{"formula": "ZnInNO", "sg": "Pmc21", "case": "(010) surface, 5.8 Å film", "xc": "HSE06 hybrid DFT", "remark": "doubtful: the cells may differ in a second way, such as a distortion that only some of them made, so their differences needn't come from the stated change", "calculated band gap [eV]": 1.9}